Calculated properties

We ran DFT-r2SCAN on an O atom (bonded to 1 In, 1 Ga and 2 Zn; 3.17 Å from the defect) at an O vacancy with one H 4.0 Å away (charge -1; as H on metal; the missing O was bonded to 1 In, 1 Ga and 1 Zn; the metals nearest to the vacant site are Ga at 1.4 Å, In at 1.7 Å, Zn at 2.2 Å, Zn at 3.3 Å and In at 3.5 Å) in amorphous InGaZnO4 (a-InGaZnO4) (remark: such values missed their lab check; a learned potential made the glass; metals trap two of the electrons, and in HSE06 such forms are almost never as stable as charge +1) and found that its ¹⁷O quadrupole coupling C_Q (eQV_zz/h) is 3.29 MHz and its electric-field-gradient (EFG) asymmetry η is 0.56.
When the first transition state in the aqueous oxidation of the Si-H bond of SiH(SiH3)2-H (a cluster model of silicon) by H2O2 (6 further explicit waters, etchant at 1 mol/L, multistep oxidation; at this point: Si-O forms) is calculated with ωB97M-V/SMD//B3LYP-D4, the bond order (Wiberg) of the Si–H linkage to the departing fragment is 0.84, the intrinsic atomic orbital partial charge on the central silicon atom is 0.29 e, the charge of the departing H atom in the intrinsic atomic orbital basis is -0.23 e and the bond order (Wiberg) of the nascent Si–O bond is 0.19.
When an O atom (bonded to 2 In and 2 Ga; to 2 In and 1 Ga without the defect; 3.60 Å from the defect) at interstitial H (charge -1; as a hydroxyl; nearest metals In at 2.7 Å, In at 2.9 Å, Ga at 3.1 Å, Ga at 3.2 Å and In at 3.2 Å) in non-crystalline In–Ga–Zn oxide with [In]:[Ga]:[Zn] = 1:2:1 is calculated with DFT-r2SCAN (remark: such values missed their lab check; a learned potential made the glass; metals trap two of the electrons, and in HSE06 such forms are almost never as stable as charge +1; includes a lasting rearrangement of the glass; the sign means little, as η is near 1), the ¹⁷O quadrupole coupling C_Q (eQV_zz/h) is -3.09 MHz and the electric-field-gradient (EFG) asymmetry η is 0.92.
When dissociation of adsorbed BH2OC(CF3)(CHC(CF3)(O)) into adsorbed BHOC(CF3)(CHC(CF3)(O)) and an adsorbed H atom on the (100) surface of Rh is calculated with optB88-vdW//rev-vdW-DF2 (remark: the same calculation in rev-vdW-DF2 missed its lab check), the transition-state energy referenced to the vapor-phase reactant is -2.52 eV.
We ran ωB97M-V/SMD//B3LYP-D4 on the aqueous oxidation of the Si-H bond of SiH2(GeH3)-H (a SiGe cluster model) by H2O2 with NH3 (3 extra waters included explicitly, relative to the preassociated etchant at 1 M, multistep oxidation path) (remark: this method missed its lab check) and found that its Gibbs free energy of the reactant complex relative to the separated reactants at 25 °C is 26.3 kJ mol⁻¹, its Gibbs free energy change at 25 °C from the separated reactants to transition state 1 (Si-O bond-forming step) is 58.5 kJ mol⁻¹, its Gibbs free energy of the intermediate (adduct) relative to the separated reactants at 25 °C is 54.3 kJ mol⁻¹, its TS2 free energy at 25 °C referenced to infinitely separated reactants (H-O bond making, Si-H and O-O bond breaking) is 113.5 kJ mol⁻¹ and its Gibbs free energy of the product complex relative to the separated reactants at 25 °C is -390.2 kJ mol⁻¹.
We ran HISS on B_i near the SiO2/Si3N4 interface (1.1 Å into the amorphous Si3N4 from interface 2, bonded to 1 N + 2 O at charge +3, bonded to 1 N + 1 O + 1 Si at charge -1) (remark: one site in one model; includes a wider rearrangement of the stack; not converged with the cell's size; the same calculation in HSE06 missed its lab check) and found that its Fermi level above the amorphous Si3N4 VBM at which charge states +1 and -1 have equal formation energy is 2.58 eV.
When Si(OEt)4 adsorbed on bare β-Si3N4(0001) (molecular adsorbate, areal density 0.67 nm⁻²) is calculated with HSE06-D3//r2SCAN+rVV10 (remark: not checked against measurements; partly dissociated, with a bond stretched by over 18%; the surface is metastable, as it has a lower form), the E_ads (negative for stable adsorption) is -5.73 eV.
When the etch step (*O)SiF3 + HF(g) + H2O(g) → *OH + H2O(g) + SiF4(g) (HF breaking the last Si-O back bond, with H2O as the proton's relay) on α-cristobalite SiO2(101) surface with 4.9 single silanols/nm² (1.63 nm² supercell) is calculated with r2SCAN+rVV10, the position of the slab's highest filled level prior to reaction, with the vacuum level set to zero is -8.27 eV, the LUMO level of the slab before the etch step (E_vac = 0) is -1.60 eV, the highest occupied energy level of the slab relative to vacuum after the reaction step and removal of any gaseous product is -8.09 eV and the bottom of the slab's unoccupied states relative to vacuum at the end of the step, with any evolved gas removed is -1.50 eV.